Crystal, Symmetry, Theory, Remark, Magnetic moment [μB/atom]
Fe(AsF6)2F, Pnma, r²SCAN+U+rVV10, -, 0.00
NiPdP, P-62m, r²SCAN, -, 0.00
LaBi3O6, I-42m, r²SCAN+rVV10, -, 0.00
CoTaO4, P21/c, r²SCAN+U+rVV10, -, 0.00
Sc7N, P21, r²SCAN, -, 0.62
Fe2ScF9, P-3m1, r²SCAN+U, -, 0.00
BaSr2Pb2Sn4, C2/m, r²SCAN+rVV10, -, 0.00
Mn4Rh3Pt, P4/mmm, r²SCAN, -, 0.00
CuFeO(OH)2F, P21/m, r²SCAN+U+rVV10, -, 0.00
ScIn3O6, Ibca, r²SCAN, -, 0.00
VCrGe2, Pbam, r²SCAN, the magnetic order is undecided, 0.00
MgB12H9, Cm, r²SCAN, -, 0.00
BiMnV2Te2, P-3m1, r²SCAN+rVV10, -, 0.69
RuSiO4, C2/m, r²SCAN, -, 0.00
Y7Co5Ni12, P-3m1, GGA-PBEsol, the magnetic order is undecided, 0.00
BaCo4O5, I-4, r²SCAN, -, 0.00
VBeSi4, I4/mcm, r²SCAN, -, 0.00
CuMgMnGaO4, I-4, HSEsol, the magnetic order is undecided, 0.62
VRhGa2, Fm-3m, r²SCAN, -, 0.67
Hf5FePd14, P4/m, r²SCAN, -, 0.00
W5O2N6, P63/mmc, HSE, -, 0.00
YAl4N5, P21, r²SCAN, -, 0.00
YNiCoO4, P-1, r²SCAN+U, -, 0.00
ThVO3, Pnma, r²SCAN+U, -, 0.00